InIr2O6 (space group P2_1/m, no. 11), Mn_i / DFT (r2SCAN) (remark: may include the filling of a band) / Eb of one added Mn atom 1.86 eV
monoclinic Ga2S3, Mn_i / DFT (r2SCAN) (remark: may include the filling of a band) / Eb of one added Mn atom -1.77 eV